formula, symmetry, system, theory, remark, result
TiRhCo2, P4/mmm, -, HSE06 hybrid DFT, -, density of states within about 0.4 eV of the Fermi level 0.550 states/eV per atom
SrPdSb, I41md, "neutral Sb vacancy defect, 30-atom simulation cell", r2SCAN meta-GGA, -, density of states within about 0.4 eV of the Fermi level 0.438 states/eV per atom
LiMn3S4F2, P-3m1, "substitutional Sn on the Mn site (next to 3 F and 3 S), 1/9 substitution", rVV10, -, density of states within about 0.4 eV of the Fermi level 0.282 states/eV per atom; spin polarisation near the Fermi level 8.28 %; net spin moment of the cell 32.39 μB; largest spin moment on one atom 4.277 μB
MgHfNi4, F-43m, "neutral Ni vacancy defect, 24-atom simulation cell", HSE06 hybrid DFT, -, density of states within about 0.4 eV of the Fermi level 0.454 states/eV per atom
Y2PTe, R-3m, -, r2SCAN+SOC, -, density of states within about 0.4 eV of the Fermi level 0.347 states/eV per atom
PoSe3, Im-3m, -, DFT (PBEsol), -, density of states within about 0.4 eV of the Fermi level 0.594 states/eV per atom; highest zone-centre vibration of the computed cell 163.4 cm⁻¹
Ti3AuH3, Pm-3n, "neutral C interstitial, 28-atom simulation cell", HSE06 hybrid DFT, -, density of states within about 0.4 eV of the Fermi level 0.286 states/eV per atom
SrMg2ScAu4, R-3m, "neutral Au on the Mg site, 32-atom simulation cell", r2SCAN meta-GGA, -, density of states within about 0.4 eV of the Fermi level 0.491 states/eV per atom
Ti4CrCN4, C2/m, "neutral Ti vacancy defect (next to 2 C and 4 N), 30-atom simulation cell", r2SCAN meta-GGA, "not the ground state; doubtful: the average over energy may be far from the value at the Fermi level itself, and can even change the other way", density of states within about 0.4 eV of the Fermi level 0.281 states/eV per atom
V4PS8, F-43m, "Cr substituting for V, 1 in 8", BEEF-vdW, -, density of states within about 0.4 eV of the Fermi level 0.528 states/eV per atom; spin polarisation near the Fermi level -2.18 %; net spin moment of the cell 4.202 μB; largest spin moment on one atom 0.837 μB
TiB, Cmcm, -, DFT (PBEsol), doubtful: it relaxed to a cell whose proportions differ from the given one's by over 8%, density of states within about 0.4 eV of the Fermi level 0.577 states/eV per atom
WRuGe2, Fm-3m, -, DFT (PBEsol), -, density of states within about 0.4 eV of the Fermi level 1.077 states/eV per atom